First-principles data

compound & system & functional & remark & solution energy (taking up bixbyite Sc2O3 and giving off monoclinic HfO2) [eV per Sc] \\
\hline
free-standing HfO2 slab (parent phase: polar orthorhombic Pca21, orientation: (001), cation layers: 6) & polar axis along c, 1×2 supercell (52 Å²) with 2 OH⁻ adsorbed on the positive surface and 2 H⁺ on the negative surface, 2 Sc substituting for Hf and 1 oxygen vacancy, dopants in the outermost cation layer of the negative polar surface & r2SCAN+rVV10 & not checked against measurements & -0.325 \\